trigonal VInSbF6 (No. 143) (+2% biaxial strain in the (0001) plane, other dimensions held) was studied in HSE12s, where its theoretical energy band gap equals 3.08 eV.
Within HSE06+D3, AgNCO (P21/m) is found to have a theoretical energy band gap of 4.48 eV.
Within DD-RSH-CAM, trigonal Mg4SiGeO8 (No. 156) is found to have a theoretical energy band gap of 8.35 eV.
tetragonal Ni2AuPb (No. 123) was studied in LDA, where its theoretical energy band gap equals 0.00 eV.
Within HSE06, NdOs2Al2B (P4/mmm) is found to have a theoretical energy band gap of 0.00 eV.
monoclinic Hf2ZrTaTi8 (No. 12) was studied in HSE12s, where its theoretical energy band gap equals 0.00 eV.
Within HLE17, rhombohedral Al5N2P2As (No. 160) (-2% uniaxial strain along [1-100]) is found to have a theoretical energy band gap of 0.00 eV.
hexagonal TiAg2 (No. 191) was studied in HSE06, where its theoretical energy band gap equals 0.00 eV.
LaAu5F8 (I-4m2) was studied in r2SCANh+SOC, where its theoretical energy band gap equals 1.61 eV.
monoclinic LaYIr2Al (No. 5) was studied in HSE06, where its theoretical energy band gap equals 0.00 eV.
Within LDA, tetragonal GeS2 (No. 136) is found to have a theoretical energy band gap of 0.00 eV. In experiments on GeS2 (amorphous), the optical gap is 3.07 eV (298 K, Tauc gap).
Within HSE06, tetragonal TaV3CN3 (No. 99) is found to have a theoretical energy band gap of 0.00 eV.